DFT results

Within r²SCAN, In2Ag6Mg3 (space group No. 12) is found to have an average QTAIM atomic volume of Mg of 6.5 Å3, an average QTAIM atomic volume of Ag of 24.0 Å3 and an average QTAIM atomic volume of In of 23.6 Å3.